DFT results

compound & space group & functional & result \\
\hline
Ag1 Ba1 Bi1 S3 & P2$_{1}$/m & DFT (PBEsol) & isotropic shear modulus μ (Hill approximation) 24.78 GPa; VRH Young's modulus 63.40 GPa; ω$_{max}$(Γ) of the simulation cell 259.9 cm⁻¹; Hill-averaged Poisson ratio 0.279; longitudinal wave speed c$_{L}$ in a polycrystal 3.671 km s⁻¹; transverse sound velocity v$_{t}$ of the polycrystalline aggregate 2.032 km s⁻¹ \\
Ta2NbSi2 & P4/mbm & PET-OMat-S (machine-learned potential) & isotropic shear modulus μ (Hill approximation) 93.67 GPa; VRH Young's modulus 242.3 GPa; C11 298.7 GPa; C12 160.6 GPa; C13 135.8 GPa; C33 297.6 GPa \\
Al3 As2 In1 Sb2 & Cm & MACE-MPA-0 (machine-learned potential) & isotropic shear modulus μ (Hill approximation) 23.48 GPa; VRH Young's modulus 61.33 GPa; Hill-averaged Poisson ratio 0.306; hardness (Vickers, empirical estimate) 3.546 GPa; longitudinal wave speed c$_{L}$ in a polycrystal 4.367 km s⁻¹; transverse sound velocity v$_{t}$ of the polycrystalline aggregate 2.310 km s⁻¹ \\
Mg1 Pt4 Y1 & F$\bar{4}$3m & PET-OMat-S (machine-learned potential) & isotropic shear modulus μ (Hill approximation) 67.04 GPa; VRH Young's modulus 176.3 GPa; C11 230.3 GPa; C12 122.7 GPa; C44 77.66 GPa; Hill-averaged Poisson ratio 0.315 \\